Calculated properties

hydroxylated m-HfO2(-111) with terminal and bridging OH coverages of 2.3 and 2.3 nm⁻², C atom (in COS; bonded to O and S, and to O of the surface) of reacted COS (turned into CHO2S (with OH from the slab, on Hf)), coverage = 0.76/nm2 by r2SCAN ΔSCF on r2SCAN+rVV10 geometries (remark: its lab check passed, but had no case like this; other products may be lower; less sure, as electrons probably drifted into a level that the hole pulls down) → BE(C 1s) relative to E_vac of the surface prior to adsorption (single-line experimental calibration) 294.20 eV
α-cristobalite SiO2(101) surface with 4.9 single silanol groups per nm², C atom (in C7H9O3Ru; bonded to 3 C and Ru) of the adsorbed product of the step O-Ru(EtCp)* + O3 → O-Ru(EtCpO3)* (earlier: Ru(EtCp)(dmpd) binds at O-H and loses dmpd as Hdmpd; dmpd = 2,4-dimethylpentadienyl), coverage = 0.61/nm2 by r2SCAN ΔSCF on r2SCAN+rVV10 geometries (remark: its lab check passed, but had no case like this; the product may have lower forms) → BE(C 1s) relative to E_vac of the surface prior to adsorption (single-line experimental calibration) 290.18 eV